First-principles data

the reaction Ru(CH2CHCHCH2)(CO)3* → Ru(CO)3* + CH2CHCHCH2* on Ru(0001) precovered with 7.5 NH per nm², 1.59 nm² cell / harmonic transition-state theory on RPBE//rev-vdW-DF2 (remark: the layer has a lower arrangement that the search missed; no saddle, and the path may rise further; may be too fast, as any rise to the separated fragments isn't counted) / base-10 logarithm of the reaction probability per incident gas molecule at 300 °C, if not blocked by the layer: -10.4
reaction Rh(EtCp)(cod)* → Rh(cyclo[CH2CH2CHCHCH2CHCHCH])(EtCp)* + H* on Rh(111) precovered with 10.2 H per nm², 1.57 nm² cell, cod: 1,5-cyclooctadiene / harmonic transition-state theory on optB88-vdW//rev-vdW-DF2 (remark: the same calculation in rev-vdW-DF2 missed its lab check on clean surfaces' barriers; any barrier to entering the layer is left out; may be too fast, as any rise to the separated fragments isn't counted) / base-10 logarithm of the reaction probability per incident gas molecule at 300 °C, if not blocked by the layer: 0.0
reaction AlH3(N(CH3)3)* → AlH2(N(CH3)3)* + H* on Mo(110) precovered with 2.9 (CH3)3CN per nm², surface cell area 1.75 nm² / harmonic transition-state theory on rev-vdW-DF2 (remark: this method missed its lab check on clean surfaces' barriers; may be too fast, as any rise to the separated fragments isn't counted) / base-10 logarithm of the reaction probability per incident gas molecule at 300 °C, if not blocked by the layer: 0.0
reaction Ir(cod)(Cp)* → Ir(cod)* + (Cp)* on Ir(211) precovered with 7.7 NH per nm², 1.82 nm² cell, cod: 1,5-cyclooctadiene / harmonic transition-state theory on rev-vdW-DF2 (remark: this method missed its lab check on clean surfaces' barriers; a lower path may have been missed; DFT didn't follow the whole path; may be too fast, as any rise to the separated fragments isn't counted) / base-10 logarithm of the reaction probability per incident gas molecule at 300 °C, if not blocked by the layer: -13.8